Calculations on Rh in place of one Ru atom 4.3 Å below the Al-terminated RuAl(100) surface with rev-vdW-DF2 (remark: this method missed its lab check on pure metals) yield a Rh_Ru defect formation energy with chemical potentials from solid Rh and solid Ru of -1.05 eV.
Calculations on the P21/c monoclinic phase of Hf$_{0.5}$Zr$_{0.5}$O$_{2}$ with Mg dopants at 3.12% of cation sites and charge-neutralizing O vacancies at 1.56% of sites (clamped to the polar phase's (001) plane at +3% biaxial strain, in its own lowest orientation, one quasi-random Zr16Hf15MgO63 cell) with r2SCAN+rVV10 yield an average effective coordination number of Mg of 5.6, a mean bond length of magnesium atoms of 2.129 Å, an average effective coordination number of Hf of 6.6, a mean bond length of hafnium atoms of 2.129 Å, an average effective coordination number of Zr of 6.6 and a mean bond length of zirconium atoms of 2.141 Å.
With rev-vdW-DF2 on r2SCAN+rVV10 geometries, we obtain for one N2 molecule in amorphous SiOCN with 11 at.% H (Si$_{40}$O$_{40}$N$_{18}$C$_{10}$H$_{14}$ model) (at one cell's bottleneck, in a ring of 9 Si, 2 C, 4 N and 3 O atoms, centred 1.93 Å from the nearest atom of the undisturbed glass, closest contact N to H 2.42 Å) (remark: not checked against measurements; the glass is a bond-switching model; for the intact gas, which may also react with the glass) an energy barrier for permeation from the gas phase to the highest saddle point on the most favourable path through the glass of 1.21 eV and a diffusion barrier (highest point on the lowest-barrier path through the glass, relative to the lowest-energy site) of 1.55 eV.
With r²SCAN, we obtain for the (11-21)[1-100] symmetric tilt grain boundary in hcp Os (remark: this method missed its lab check) a GB energy of 1.308 J/m^2 and an areal excess volume of 0.06 Å.
With r²SCAN, we obtain for an O atom (bonded to 3 Zn at 1.88 to 1.99 Å) in amorphous In-Ga-Zn oxide (In:Ga:Zn = 1:1:4) (defect-free, quenched sample 4) (remark: such values missed their lab check; a learned potential made the glass) a ¹⁷O NMR quadrupolar coupling parameter C_Q of 4.16 MHz and a quadrupolar asymmetry parameter η$_{Q}$ of 0.25.
With transition-state theory on rev-vdW-DF2//r2SCAN+rVV10, we obtain for the reaction PH2* → PH* + H* (decomposition of an adsorbed fragment; the group's H moves to a surface Si atom that is two bonds from its site, and its P atom bonds to a surface Si atom that is two bonds from its site) at the two atoms of one dimer (Si-PH2 and Si-H) on otherwise clean Si(001)-2x1 strained in plane by −3.0% (2.22 nm² cell) (remark: r2SCAN+rVV10 missed its lab check on barriers; a bare dimer is flat rather than buckled in some state) a decadic logarithm of the kinetic constant for passing over the barrier, k in s⁻¹, at 400 °C of 5.9, a decadic logarithm of the kinetic constant for passing over the barrier, k in s⁻¹, at 600 °C of 7.5, a decadic logarithm of the kinetic constant for passing over the barrier, k in s⁻¹, at 800 °C of 8.4 and a decadic logarithm of the kinetic constant for passing over the barrier, k in s⁻¹, at 1000 °C of 9.1.
Calculations on a threefold-coordinated Ga with a dangling bond, bonded to two As and one O, near the interface of Al$_{2}$O$_{3}$ on the Ga-terminated GaAs(001) surface (0.8 Å into the GaAs from interface 1, the upper cation-terminated (001) face of GaAs against Al2O3, total charge 0, reaction: Ga-H + H′2 → Ga-H′ + HH′) with HISS (remark: one path at one site in one model; not checked against measurements) yield a ΔE of the final state (reference: passivated site alone at q = 0 and free H$_{2}$) of 0.64 eV.
With PBEsol, we obtain for the W self-adatom on the (321) face of BCC W (in a larger cell of 144 sites, ideal cut) (remark: not checked against measurements) a formation energy relative to the bulk of 0.72 eV.
With r²SCAN, we obtain for the H interstitial (H$_\text{i}$) in zinc-blende indium monophosphide (net spin 1 μB at charge 0 and 0 μB at charge -1, in a metastable form at charge 0) (remark: one charge is never the lowest (negative U)) a mass-weighted structural difference ΔQ = (Σ m$_{i}$ ΔR_i²)^½ between charge states 0 and -1 of 5.11 amu^½ Å and a ΔR$_{max}$ between charge states 0 and -1 of 0.50 Å.
With LAK on r2SCAN geometries, we obtain for an O atom (bonded to 1 In and 3 Zn; 3.83 Å from the defect) at an O vacancy (charge 0; the missing O was bonded to 3 In and 1 Zn; nearest metals In at 2.0 Å, In at 2.0 Å, In at 2.7 Å, Zn at 2.7 Å and Zn at 2.9 Å) in indium zinc oxide (amorphous, 1 In per 3 Zn) (remark: such values missed their lab check; a learned potential made the glass; it may ionize in a larger cell) a ¹⁷O NMR quadrupolar coupling parameter C_Q of -2.66 MHz.
With PBEsol, we obtain for rock salt Al0.75Sc0.25N with Y on 16.7% of the cation sites (stress-free, one quasi-random Al28Sc12Y8N48 cell) (remark: the same calculation in r2SCAN+rVV10 missed its lab check) an energy relative to the wurtzite phase of 74.1 meV per formula unit.
With r²SCAN, we obtain for Si substituting for W at the coincidence interface of tetragonal WSi2(110) with Ti-terminated TiN(111) (substituting on the most open W site, one antisite atom per 0.71 nm², matched at 4:9 surface cells, rotated by 0.2°, TiN strained by 1.2% and 0.4%) (remark: not checked against measurements; an idealized interface, with no sites tried inside the TiN) a segregation energy relative to a substitutional site in bulk WSi$_{2}$ (negative = favorable segregation) of -4.19 eV.
Calculations on the H-H pair (H$_\text{i}$–H$_\text{i}$) in fluorite calcium difluoride (in its lowest form at each charge) with DD-r2SCAN (remark: the pair may not be bound; not checked against measurements) yield a relaxation volume for q = +2, E$_{F}$ at the VBM of 15.8 Å³, a relaxation volume at charge +2, Fermi level at the bottom of the conduction band of 38.5 Å³, a lower bound over defect orientations of the formation energy change per unit tensile biaxial strain in the (001) plane, charge +2, Fermi level at VBM of -207 meV/%, a largest (most positive) strain derivative of the formation energy among defect orientations, (001) biaxial tension, charge state +2, Fermi level at the valence band maximum of -97 meV/%, a dE_f/dε for uniaxial stress ∥ [110] (ε > 0 in tension, q = +2, E$_{F}$ = E$_{VBM}$, min. over orientations) of -140 meV/% and a formation energy change per unit tensile strain under [110] uniaxial stress, highest value over orientations, q = +2, E$_{F}$ at the valence band maximum of 24 meV/%.
With r2SCAN+rVV10, we obtain for layered hexagonal GaN doped with 4.17 cat% B, held flat (clamped to the wurtzite phase's (0001) plane at +3% biaxial strain, one quasi-random Ga46B2N48 cell) (remark: not checked against measurements) an a-axis lattice parameter of 3.245 Å and a cell parameter c of 4.861 Å.
With RPBE//rev-vdW-DF2, we obtain for CH3C(O)CHC(CH2)O adsorbed on Ni/Si-terminated NiSi(111) (remark: the same calculation in rev-vdW-DF2 missed its lab check) a formation energy referenced to gas-phase CH$_{4}$, H$_{2}$O and H$_{2}$ of 5.76 eV.
Calculations on gaseous BMe2(Me-amd) (Me-amd: N,N'-dimethylacetamidinato) with PBE0-D3(BJ) yield a central-atom-to-ligand B-C distance of 1.599 Å, a central-atom-to-ligand B-N distance of 1.608 Å, an IAO atomic charge at the B centre of 0.30 e and a QTAIM atomic charge q(B) at the central atom of 2.05 e.